Computed values

FeO4 in C2/c, at p = 1.5 GPa
functional: rev-vdW-DF2
median photon energy hν for optical transitions: 1.894 eV

Nb2Co2GaBi in I-42d
functional: HSE12s
V/N: 16.5 Å³ per atom

CaScS2 in R-3m
functional: HSE06
Debye temperature from elastic wave velocities: 519.2 K

MoSn2S4Se2 in P-3m1
functional: rev-vdW-DF2
N(E) within ~0.2 eV of EF: 0.315 states/eV per atom

Ti2Ge in I4/mcm
functional: LDA
V/N: 15.3 Å³ per atom

Y3AsS in P2_1/m
functional: r2SCAN+SOC
computed bandgap energy: 0.00 eV

CsMnFeCl6 in P-31c
functional: MACE-MPA-0 (machine-learned potential)
remark: not the ground state
G_VRH: 6.92 GPa
modulus of elasticity (Hill average): 18.28 GPa
highest Gamma-point phonon wavenumber of the calculated cell: 270.2 cm^-1
ΔE relative to the P312 configuration: -0.020 meV per atom
Poisson's ratio (Voigt–Reuss–Hill average): 0.321
polycrystalline longitudinal sound velocity: 3.193 km s⁻¹

ZrIrAs in P-43m
functional: HSE06
remark: doubtful: it includes the strain energy of another functional's geometry
ΔE relative to the F-43m configuration: 484.3 meV per atom

MgHg4SeTe4 in R3m
functional: PBEsol
V/N: 33.2 Å³ per atom

orthorhombic InS in Pnnm
functional: r2SCAN
effective mass of electrons: 0.35 m_0
lab value: electron mass 0.4 m_e (orthorhombic)

ErAuAg in I4mm
functional: WC
total magnetic moment per atom: 0.84 μB/atom

Cu3ClI2 in Imm2
functional: PBEsol
transverse elastic wave velocity in the polycrystal: 1.598 km s⁻¹
Debye temperature from elastic wave velocities: 186.4 K

NiAs-type barium oxide, ε_biax = -2.4% in the (11-20) plane, all other strains zero
functional: G0W0+BSE
median photon energy hν for optical transitions: 7.346 eV

CuFe4AlTe8 in P-42m
functional: PBEsol
remark: not the ground state
mass density: 6.120 g/cm3
mean nearest-neighbour distance: 2.504 Å
unit cell dimension a: 5.607 Å
c-axis length: 11.52 Å
average distance from the Fe site to its 4 nearest neighbors: 2.493 Å

Cr3Co in Pm-3n, +0.8% strain applied along the [001] axis
functional: MEAM (force field)
strain energy: 0.880 meV per atom
uniaxial normal stress (compression negative): 2.848 GPa

Sc2Ni8ZnAu in P-4m2
functional: N12
enthalpy of formation: -0.41 eV/atom

CsZnAlP2 in C2/m
functional: HSE06
computed bandgap energy: 2.09 eV

Ag2HgSnSTe3 in Cm, -1.6% equibiaxial strain in (010)
functional: PBEsol0
remark: doubtful
computed lowest direct bandgap: 0.924 eV

MgHf4N5 in I4/m
functional: MACE-MPA-0 (machine-learned potential)
V/N: 11.4 Å³ per atom

chromium diarsenide in Cmc2_1
functional: RPA@r2SCAN
enthalpy of formation: -0.14 eV/atom

LiF2H in R-3m, +4.5% equibiaxial strain in (11-20)
functional: PBEsol
V/N: 9.0 Å³ per atom

CoCu3 in I4/mmm
functional: HSE06
total magnetic moment per atom: 0.48 μB/atom

Cu2CdCl4 in I-42m
functional: PBEsol
computed bandgap energy: 0.69 eV

Ba4N2S in Fd-3m
functional: GLLB-SC
computed lowest direct bandgap: 2.389 eV